Calculated properties

Task: estimate the r2SCAN+U ΔSCF, scaled to measurement result for hexagonal B1 Ba3 O3 Sb1 (space group P63/mmc, No. 194).
Answer: estimated E_abs (Ce³⁺, lowest 4f→5d) 2.58 eV